## monoclinic HfO2 (space group P21/c), Al on Hf's site next to Sc on Hf's site, charge -1, spin 1/2, about C1 symmetry, nucleus: Hf with 7 O at 2.07 to 2.22 Å, 3.14 Å from the atom with the most spin
HSE06 hybrid DFT results
remark: this charge is never the stable one; the isotropic part lacks core polarization
¹⁷⁷Hf HFC principal value A$_{ii}$ (lowest in magnitude): -6.97 MHz
intermediate-magnitude principal value of the ¹⁷⁷Hf hyperfine tensor: -7.19 MHz
¹⁷⁷Hf principal hyperfine coupling constant (largest in magnitude): -7.98 MHz